First-principles data

When KAg2PSe4 (space group I-42m) is calculated with PBEsol, the V/N is 25.2 Å³ per atom. When ordered Si0.5Ge0.5O2 (space group #20) is calculated with r2SCAN, the V/N is 14.3 Å³ per atom. When ZnC4H4Se2S2 (space group #5) is calculated with DD-PBE0, the computed energy band gap is 3.77 eV. When CrNb2CN2 (space group #71) (-1.5% isotropic strain within the (010) plane) is calculated with PET-OMat-S (machine-learned potential), the maximum zone-centre vibrational frequency of the computational cell is 694.5 cm-1, the strain-induced change in total energy is 6.683 meV per atom and the average in-plane stress (σ_xx + σ_yy)/2 (tensile > 0) is -7.232 GPa.